Al4GaZn3 [R-3m] by HISS (remark: doubtful: the cell and its end members may not have kept one structure) => ΔE_mix vs. R-3m Zn3Ga5 and R-3m Zn3Al5 -1.811 meV per atom
Ba3ZrCr2O9 [P-3m1], neutral Li interstitial, 30-atom cell by HSE06 => D(E) averaged from about 0.4 eV below to about 0.4 eV above E_F 0.083 states/eV per atom, spin polarisation near the Fermi level 100 %, net spin magnetization integrated over the cell 9 μ_B, maximum atom-resolved spin moment 2.248 μ_B
Cu3Pt [I4/mmm], Au-on-Cu substitution (site 2 of 2), site fraction 1/24 by HSE06 => D(E) averaged from about 0.4 eV below to about 0.4 eV above E_F 0.241 states/eV per atom
C2SiTa [Cm], Ge-on-Si substitution (site 1 of 2), site fraction 1/12 by HSE06 => D(E) averaged from about 0.4 eV below to about 0.4 eV above E_F 0.249 states/eV per atom
Hf4NiSi [P4/mcc] by HSE06 => theoretical band gap E_g 0.00 eV
Al3Y3Zn2(110) [Cmcm], film 8.1 angstroms in thickness by HSE06 => theoretical band gap E_g 0.00 eV
NiPd2Zn [Fm-3m], neutral Ni-on-Pd antisite defect, 32 atoms per supercell, pure elements as reference by r2SCAN (remark: doubtful: the cells may be in different spin or electronic states, so their differences needn't come from the stated change) => defect formation enthalpy ΔH_f 0.47 eV
Ru5ScV4 [P4/mmm] by MACE-MPA-0 (machine-learned potential) => shear modulus (VRH average) 39.76 GPa, VRH-averaged elastic modulus E 107.8 GPa, stiffness matrix element C11 283.3 GPa, stiffness matrix element C12 161.4 GPa, stiffness matrix element C13 155.3 GPa, stiffness matrix element C33 117.6 GPa
BaIrRhSn2(100) [P4/nmm], film 9.2 angstroms in thickness by r2SCAN => D(E) averaged from about 0.2 eV below to about 0.2 eV above E_F 0.597 states/eV per atom
AsCo3P2Sc6 [C2] by vdW-DF3-opt2 => theoretical band gap E_g 0.00 eV
trirutile O6Ta2V, Hf-on-vanadium substitution, site fraction 1/4 by HSE06 (remark: not the ground state) => theoretical width of the largest electronic gap close to E_F 0.440 eV, theoretical HOMO-LUMO energy gap ΔE_HL 0.440 eV, net spin magnetization integrated over the cell 11 μ_B, maximum atom-resolved spin moment 2.322 μ_B
Au4Mg2PdZn [P4/mmm] by r2SCAN+rVV10+SOC => D(E) averaged from about 0.4 eV below to about 0.4 eV above E_F 0.292 states/eV per atom